Compound, Space group, Case, Method, Mean nearest-neighbour (NN) distance of zinc for a coordination number of 6 [Å], Mean nearest-neighbour (NN) distance of iron for a coordination number of 6 [Å]
Na2ZnFeF6, C2/m, 1 + 1 superlattice, PBEsol, 2.042, 2.073